First-principles data

non-crystalline InGaZnO4 formed by cooling at 3 kelvin per picosecond, O atom (bonded to 1 Ga and 2 Zn; 3.01 Å from the defect) at interstitial H (charge -1; as a hydroxyl; nearest metals Zn at 2.5 Å, Ga at 2.7 Å, Ga at 2.8 Å, Zn at 2.8 Å and In at 2.9 Å) / HSE06 on r²SCAN geometries (remark: such values missed their lab check; a learned potential made the glass; metals trap two of the electrons, and in HSE06 such forms are almost never as stable as charge +1) / ¹⁷O NMR quadrupolar coupling parameter C_Q 5.56 MHz